Computed values

triclinic Br<sub>6</sub>CsLi<sub>2</sub>Y in P1, zinc-on-lithium substitution (site 2 of 2), 1/6 substitution / r2SCAN+D3(BJ) (remark: doubtful: it includes the strain energy of another functional's geometry) / energy of substitution: 3.6 eV
cubic BaMoO<sub>3</sub>, bromine-on-oxygen substitution, 1/24 substitution / PBEsol / D(E) averaged from about 0.4 eV below to about 0.4 eV above E<sub>F</sub>: 0.393 states/eV per atom
tetragonal CoMgSc<sub>2</sub>(110) surface in P4/mmm, film 6.6 angstroms in thickness / PBEsol / work function φ: 3.6 eV
CuFePd<sub>2</sub>, (100) film, t<sub>film</sub> ≈ 8 Å, surface ∥ parent {110}_tet, Zn replacing the outermost Cu / r²SCAN / total magnetic moment per atom: 1.0 μ_B/atom
SrNiAgGe in P4/nmm / PBEsol / bulk modulus: 54 GPa
tetragonal Ba<sub>2</sub>Ge<sub>3</sub>NiPt<sub>4</sub> in P-4m2 / r²SCAN / a-axis length: 4.448 angstrom / lattice parameter c: 10.27 angstrom
orthorhombic AgS<sub>4</sub>ScZr in Imma, neutral zirconium monovacancy, 28 atoms per supercell / PBEsol / calculated maximum gap around the Fermi energy: 0.368 eV / calculated HOMO-LUMO gap: 0.000 eV
monoclinic CuRh<sub>5</sub> in C2/m / AM05 / D(E) averaged from about 0.2 eV below to about 0.2 eV above E<sub>F</sub>: 1.612 states/eV per atom
In2Ga5P6As in P1, Sn substituting for In (next to 2 As and 2 P), 1 in 4 / HSE06 / calculated maximum gap around the Fermi energy: 1.607 eV / calculated HOMO-LUMO gap: 0.000 eV
Mg3Zn4S5Se2 in R3m, neutral Cu interstitial, 42-atom cell / PBEsol / calculated maximum gap around the Fermi energy: 1.488 eV / calculated HOMO-LUMO gap: 0.000 eV
orthorhombic Co<sub>2</sub>SiZn in Cmmm / SevenNet-0 (machine-learned potential) / V/N: 11 Å³/atom
tetragonal Al<sub>3</sub>MoNbTi<sub>3</sub> in P4mm, germanium-on-aluminum substitution (next to 4 Al, 4 Nb and 4 Ti), 1/12 substitution / TASK / D(E) averaged from about 0.4 eV below to about 0.4 eV above E<sub>F</sub>: 0.759 states/eV per atom